DFT results

[r²SCAN] DyRh3B2 (0001) surface (space group P6/mmm, no. 191), terminated by 3 Rh over DyB2 and, on the other side, terminated by DyB2 over 3 Rh: mean surface energy = 2.21 J/m², mean tensile surface stress averaged over directions = 1.9 N/m
[r²SCAN] Y4Rh9Ge5 (10-11) surface (space group R-3m, no. 166), terminated by half a plane of Y over Rh, Y and Rh and, on the other side, terminated by half a plane of Y over Rh, Y and Ge: mean surface energy = 1.80 J/m², mean tensile surface stress averaged over directions = 1.3 N/m
[r²SCAN] beta-Si3N4 (10-10) surface, terminated by Si over N: mean surface energy = 2.60 J/m², filled surface states above valence top = 0.77 eV, empty surface states below conduction bottom = 3.49 eV, mean tensile surface stress averaged over directions = -0.8 N/m; vs expt.: Si3N4 (phase not stated): mean surface energy 1.8 J/m² (powder, clean, not oxidised)
[r2SCAN+U] Nd4Ni3O8 (101) surface (space group I4/mmm, no. 139), terminated by NiO over NiO and O and, on the other side, terminated by NiO over O: mean surface energy = 1.29 J/m², filled surface states above valence top = 0.65 eV, mean tensile surface stress averaged over directions = 1.4 N/m
[r²SCAN] Ti2GeSi (100) surface (space group Amm2, no. 38), terminated by TiSi over TiGe and, on the other side, terminated by TiGe over TiSi: mean surface energy = 1.72 J/m², mean tensile surface stress averaged over directions = 2.5 N/m
[r2SCAN+rVV10] Cd5SeS4 (01-120) surface (space group R3m, no. 160), terminated by Cd5SeS4 over Cd5SeS4: mean surface energy = 0.55 J/m², mean tensile surface stress averaged over directions = 0.2 N/m
[r²SCAN] ScGa7N8 (space group Cm), (021) surface, ending in Ga4N4 over ScGa3N4 and, on the other side, ending in ScGa3N4 over Ga4N4: mean surface energy = 1.70 J/m², filled surface states above valence top = 0.26 eV, empty surface states below conduction bottom = 0.22 eV, mean tensile surface stress averaged over directions = -0.7 N/m
[r²SCAN] Nd4PdO7 (3-10) surface (space group P-1, no. 2), terminated by O over Nd3O5 (out of Nd6Pd2O10), Nd and O and, on the other side, terminated by O over O, Nd3Pd2O5 (out of Nd6Pd2O10), Nd, O and O: mean surface energy = 1.19 J/m², filled surface states above valence top = 0.17 eV, empty surface states below conduction bottom = 0.62 eV, mean tensile surface stress averaged over directions = 1.5 N/m
[r²SCAN] TbFe4P12 (100) surface (space group Im-3, no. 204), terminated by 4 P over 4 Fe and, on the other side, terminated by TbP4 over 4 P: mean surface energy = 1.43 J/m², mean tensile surface stress averaged over directions = 0.0 N/m
[r²SCAN] SrCaSn2O6 (space group Pmn21), (100) surface, ending in SrCaO2 over 2 O and, on the other side, ending in 2 O over 2 Sn: mean surface energy = 1.34 J/m², filled surface states above valence top = 0.15 eV, empty surface states below conduction bottom = 0.96 eV, mean tensile surface stress averaged over directions = 1.9 N/m
[r²SCAN] A15 V3Ge (space group Pm-3n), (111) surface, ending in Ge over 3 V and, on the other side, ending in 3 V over Ge: mean surface energy = 2.50 J/m², mean tensile surface stress averaged over directions = 1.9 N/m
[r²SCAN] LaCr2Si2C (space group P4/mmm), (101) surface, ending in CrC over Si and, on the other side, ending in Si over LaCr: mean surface energy = 1.54 J/m², mean tensile surface stress averaged over directions = 0.2 N/m
[r²SCAN] LaY4In5 (100) surface (space group P4/mmm, no. 123), terminated by LaY4 over 5 In and, on the other side, terminated by 5 In over LaY4: mean surface energy = 1.21 J/m², mean tensile surface stress averaged over directions = 0.9 N/m
[r²SCAN] SrScSi4N7 (space group P63mc), (10-11) surface, ending in N over SrN (out of SrSiN) and Si and, on the other side, ending in Si (out of SrSiN) over 3 N: mean surface energy = 2.40 J/m², mean tensile surface stress averaged over directions = 0.3 N/m
[r²SCAN] LaPdIn5 (space group P4/mmm), (100) surface, ending in LaPdIn2 over 3 In and, on the other side, ending in 3 In over LaPdIn2: mean surface energy = 0.77 J/m², mean tensile surface stress averaged over directions = 1.3 N/m
[r2SCAN+rVV10] InTe5 (100) surface (space group Cm, no. 8), terminated by Te over Te and Te and, on the other side, terminated by Te over Te and In: mean surface energy = 0.34 J/m², mean tensile surface stress averaged over directions = 0.3 N/m
[r²SCAN] BaO3 (011) surface (space group Aea2, no. 41), terminated by half a plane of O over 2 O and, on the other side, terminated by half a plane of O over Ba: mean surface energy = 0.66 J/m², mean tensile surface stress averaged over directions = 0.1 N/m
[r2SCAN+U] Na2MnGeO4 (011) surface (space group Pc, no. 7), terminated by half a plane of Na over O and, on the other side, terminated by half a plane of Na over Na and O: mean surface energy = 0.78 J/m², filled surface states above valence top = 0.31 eV, mean tensile surface stress averaged over directions = 0.2 N/m
[r²SCAN] ScZr2Ru3 (space group P4/mmm), (001) surface, ending in Sc over Ru and, on the other side, ending in Ru over Zr: mean surface energy = 2.37 J/m², mean tensile surface stress averaged over directions = 0.7 N/m
[r2SCAN+rVV10] Y8Si3AsTe4 (01-12) surface (space group R-3m, no. 166), terminated by 2 Y over Si2Te2 and, on the other side, terminated by 2 Y over SiAsTe2: mean surface energy = 0.82 J/m², mean tensile surface stress averaged over directions = 1.2 N/m
[r2SCAN+rVV10] NbNiTe5 (space group Cmcm), (021) surface, ending in Te over Nb (out of NbTe) and Te and, on the other side, ending in Te (out of NbTe) over Te: mean surface energy = 0.43 J/m², mean tensile surface stress averaged over directions = 0.2 N/m
[r²SCAN] V6GaSi (100) surface (space group Pm-3, no. 200), terminated by V2Ga over V and, on the other side, terminated by V over V2Si: mean surface energy = 2.39 J/m², mean tensile surface stress averaged over directions = 2.4 N/m
[r²SCAN] Y2Cr2Si2C (100) surface (space group C2/m, no. 12), terminated by half a plane of Y over C and, on the other side, terminated by half a plane of Y over Si: mean surface energy = 2.01 J/m², mean tensile surface stress averaged over directions = 0.4 N/m
[r²SCAN] B20 PdGa (111) surface, terminated by Ga over Pd and, on the other side, terminated by 3 Pd over 3 Ga: mean surface energy = 1.37 J/m², mean tensile surface stress averaged over directions = 0.8 N/m
[r2SCAN+rVV10] Cu2HgGeTe3S (110) surface (space group Cm, no. 8), terminated by Te over Cu and, on the other side, terminated by Hg over Te: mean surface energy = 0.54 J/m², mean tensile surface stress averaged over directions = 0.8 N/m
[r2SCAN+rVV10] Cu2Ga2Te3S (space group C2), (11-1) surface, ending in CuGaTeS over GaTe and, on the other side, ending in Cu over Te: mean surface energy = 0.52 J/m², mean tensile surface stress averaged over directions = 0.3 N/m
[r2SCAN+rVV10] AgCuZnSnTe4 (001) surface (space group I-4, no. 82), terminated by half a plane of AgCu over 2 Te: mean surface energy = 0.54 J/m², mean tensile surface stress averaged over directions = 0.1 N/m
[r2SCAN+rVV10] CdSnSbP (001) surface (space group Cc, no. 9), terminated by half a plane of SbP over CdSn: mean surface energy = 0.69 J/m², mean tensile surface stress averaged over directions = 1.0 N/m
[r²SCAN] Ba2PdO2F2 (101) surface (space group I4/mmm, no. 139), terminated by F over Ba and, on the other side, terminated by PdO over F: mean surface energy = 0.67 J/m², mean tensile surface stress averaged over directions = 0.9 N/m
[r²SCAN] ZrIr3B4 (10-10) surface (space group P63/m, no. 176), terminated by Ir over ZrIr and, on the other side, terminated by Ir over B: mean surface energy = 2.11 J/m², mean tensile surface stress averaged over directions = 3.3 N/m
[r²SCAN] NbNi4P16 (100) surface (space group C2/c, no. 15), terminated by P over P and 2 Ni and, on the other side, terminated by 2 P over P: mean surface energy = 0.93 J/m², mean tensile surface stress averaged over directions = 2.0 N/m
[r²SCAN] Y2RhB10 (100) surface (space group Pbam, no. 55), terminated by B over Rh and, on the other side, terminated by B over B and Y: mean surface energy = 2.63 J/m², mean tensile surface stress averaged over directions = 0.7 N/m